Computed values

Formula & Symmetry & Theory & Density [g/cm³] & Mean distance to the nearest neighbour [Å] & Lattice constant a [Å] & Lattice constant c [Å] & Mean distance from Mg to its 8 nearest neighbours [Å] & observed \\
\hline
magnesium tungstate (MgWO$_4$) & I4$_1$/a & r²SCAN & 6.906 & 1.870 & 4.933 & 10.76 & 2.253 & MgWO4 (P2/c): density = 6.89 g/cm³ \\